Simulation summary

DFT-HSE06 run on alpha-gallium oxide, gallium-site zirconium finished: d_min(Zr–O), q = +1 = 2.00 Å, zirconium displacement from the lattice site in the +1 charge state = 0.05 Å
DD-RSH-CAM run on ferroelectric LiNbO3 [R3c], Zr on Li's site (remark: this charge state isn't settled) finished: d_min(Zr–O), q = +3 = 2.03 Å, zirconium displacement from the lattice site in the +3 charge state = 0.06 Å, d_min(Zr–O), q = +2 = 2.02 Å, zirconium displacement from the lattice site in the +2 charge state = 0.04 Å